First-principles data

## Ga$_5$As$_5$H$_5$I$_2$BrCl$_2$ (#31)
r2SCAN with independent particles and HSE06's gap, where absorption reaches 1 per μm results
remark: 0.30 eV above the gap
photon energy at which absorption reaches 1 per μm: 2.71 eV